First-principles data

| Crystal | Space group | Method | Remark | Result | measured |
|---|---|---|---|---|---|
| orthorhombic KCuTiTe3 | No. 63 | r²SCAN+rVV10 | - | theoretical density 5.40 g/cc; signed distance to the hull of all other phases (positive above) 31 meV per atom; cohesive energy per atom 3.70 eV per atom; density of states at the Fermi level 0.10 per eV per atom | - |
| trigonal CaI2 | No. 164 | HSE06+D3 | - | total magnetic moment per atom 0.0 μB per atom | - |
| tetragonal Pd2HgZn | No. 139 | GGA-PBEsol | - | ρ(300 K) for 8 nm × 8 nm wire 12.1 uOhm cm | - |
| hexagonal BaCdSn | No. 189 | r²SCAN | - | theoretical density 6.27 g/cc; signed distance to the hull of all other phases (positive above) 92 meV per atom; cohesive energy per atom 2.70 eV per atom; density of states at the Fermi level 0.14 per eV per atom | - |
| Li2TiS2 | P-3m1 | r²SCAN | the magnetic order is undecided | total magnetic moment per atom 0.0 μB per atom | - |
| tetragonal WPt | No. 123 | r²SCAN | - | heat of formation -0.2 eV per atom | - |
| orthorhombic Ca2Cu | No. 62 | r²SCAN+rVV10 | - | heat of formation -0.1 eV per atom | - |
| orthorhombic ScO(OH) | No. 36 | r²SCAN | - | theoretical density 3.04 g/cc; signed distance to the hull of all other phases (positive above) 8 meV per atom; cohesive energy per atom 5.82 eV per atom | ScO(OH) (orthorhombic, Cmcm): density = 3020 kg/m³, or 3.02 g/cm³ |